First-principles data

r2SCAN+D4 run on C2H5F6N2Bi in P21/c finished: conduction-band effective mass = 2.01 m_0
MS0 run on tetragonal ScCs2I5 in P4/mmm, tetragonal (remark: doubtful) finished: conduction-band effective mass = 2.63 m_0
r2SCAN+D3(BJ) run on Cs4Rb4ZnHgBi4 in C2/m, at 1 GPa finished: conduction-band effective mass = 0.26 m_0
AM05 run on defect chalcopyrite Ga2HgSe4, +2% uniaxial strain parallel to [001] finished: conduction-band effective mass = 0.11 m_0
BEEF-vdW run on triclinic C6H2B2Cl2O4 in P-1, triclinic (remark: doubtful) finished: conduction-band effective mass = 2.67 m_0
PBEsol+D3(BJ) run on monoclinic BiCd3Cl3 in Pm, monoclinic (remark: doubtful: the cells may differ in a second way, such as a distortion that only some of them made, so their differences needn't come from the stated change) finished: conduction-band effective mass = 0.22 m_0
GGA-PBEsol run on monoclinic CdAg2SiSe3Te in Cm, monoclinic, P = 0.5 GPa (remark: doubtful: the gap is so narrow that the bands may be inverted) finished: conduction-band effective mass = 0.06 m_0
LAK run on tetragonal Zn2Pb2SeTe3 in P-4m2, tetragonal finished: conduction-band effective mass = 0.95 m_0
TASK run on Ge2TeS3 in C2, -0.5% uniaxial strain along [010] finished: conduction-band effective mass = 0.96 m_0
HSE06+D3 run on monoclinic PS3F in Pc, monoclinic, biaxially strained by +1.2% in the (100) plane finished: conduction-band effective mass = 1.59 m_0
GGA-PBEsol run on monoclinic TlKO in C2/m, monoclinic, -3.6% uniaxial strain parallel to [010] finished: conduction-band effective mass = 0.38 m_0
GGA-PBEsol run on rhombohedral Li4BaSb2 in R-3m, rhombohedral finished: conduction-band effective mass = 0.37 m_0